According to PBEsol, Sn9Si3O16 (C222) (+3% biaxial strain in the (001) plane) has a calculated band gap of 1.6 eV.

According to PBEsol, trigonal ordered MgS0.875Se0.125 (P3m1) has a unit-cell edge length a of 4.025 angstrom, a unit-cell edge length c of 26.19 angstrom, a density of 2.250 g cm⁻³, an avg. NN distance rNN of 2.452 angstrom, a smallest first-neighbour distance of sulfur of 2.441 angstrom and a longest center-to-vertex distance in the S coordination polyhedron of 2.455 angstrom.

According to r²SCAN+rVV10, orthorhombic Pd1 Sc1 Zn1 (Cmcm) has a formation energy from the elements of -0.7 eV per atom.

At the HSEsol level, PbF4 (I4/mmm) shows a calculated band gap of 3.8 eV.

At the PBE+D3(BJ) level, BiSbSe2Te (R3m) (-1.5% biaxial strain in the (0001) plane) shows a strain energy of 3.271 meV/atom and an average in-plane stress (tensile positive) of -1.227 GPa.

At the PBEsol level, orthorhombic O5 V2 (Cmmm) (in the unit cell of Ta2O5) shows an electronic DOS in a window of about ±0.2 eV centered on the Fermi energy of 0.321 states/eV per atom.

At the r2SCAN level, rhombohedral O6 Sr3 W1 (R-3) shows an electron effective mass m* of 1.36 m_0.

According to PBE+D3(BJ), trigonal Se8 Sn3 Zr1 (P-3m1) ([1-100] axis strained uniaxially by +1.5%) has a volume per atom of 25 Å^3/atom.

According to PBE, SrPtIn2 (Cmcm) has a longest center-to-vertex distance in the In coordination polyhedron of 3.635 angstrom.

According to SevenNet-l3i5 (machine-learned potential), trigonal Ba3 O9 Ti1 Zr2 (P-3m1) has a volume per atom of 15 Å^3/atom.

According to rev-vdW-DF2, trigonal ordered Ge0.5SiSn0.5C (P3m1) has a unit-cell edge length a of 3.098 angstrom, a unit-cell edge length c of 21.91 angstrom, a density of 4.951 g cm⁻³ and an avg. NN distance rNN of 2.059 angstrom.

According to PBEsol, orthorhombic Co1 Nb1 Rh1 Ru1 (Pmmm) (+4.5% equibiaxial strain in (001), other strain components zero) has an avg. NN distance rNN of 2.726 angstrom, a smallest first-neighbour distance of ruthenium of 2.726 angstrom and a longest center-to-vertex distance in the Ru coordination polyhedron of 2.769 angstrom.